DFT results

[HSE] LiCrP2Se6 (C2): calculated monolayer band gap = 2.38 eV